DFT results

## PdNi2 [P-3m1], +1.5% biaxial strain in the (0001) plane
rSCAN results
calculated band gap: 0.00 eV

## cubic H6InLiRb2 [Fm-3m]
HSE06 results
calculated band gap: 2.05 eV

## trigonal Co4Ni3Pd3 [P3m1], -1% uniaxial strain along [11-20]
HSE06 results
calculated band gap: 0.00 eV

## tetragonal AgNbO6W [P-421m]
LDA results
remark: doubtful: the result may owe much to the strain of another method's geometry
calculated band gap: 2.39 eV

## tetragonal AlAu10GaSr2 [P-4m2]
LDA results
calculated band gap: 0.00 eV

## orthorhombic BeMg3S3Te [Amm2]
PBEsol results
calculated band gap: 2.09 eV

## cubic Mn2NbW [Fm-3m]
HSE06 results
calculated band gap: 0.00 eV

## orthorhombic Cu2K2STe [Amm2]
PBE0 results
calculated band gap: 3.12 eV